bare NiSi(010), in the setting Pnma, whose b is the shortest axis versus amorphous SiO2 with 4.1 OH per nm², initial uptake of tricarbonyl(trimethylenemethane)ruthenium after the inhibitor (dimethylamino)trimethylsilane (100 Pa; a layer with a one-molecule gap in each cell wherever it stays, which leaves NiSi(010) with none), precursor at 10 Pa
functional: transition-state theory on r2SCAN+rVV10 (no better than guessing on published processes)
remark: this method missed its lab check on sticking probabilities; first steps on ideal surfaces, not a film's selectivity; one patch of a glass that a learned potential made; the limits are for a further step that takes 1 s or no time; the reference surface relaxed to a lower form; the slab has a lower form; this approach missed its lab check on selectivity; uptake on NiSi(010) may be too high; uptake on SiO2 is rough
log₁₀ of uptake rate on NiSi(010) over SiO2 (lower limit, 250 °C): 15.7
upper end of the estimated range of log10 of the NiSi(010)-to-SiO2 uptake rate ratio at 250 °C: 17.4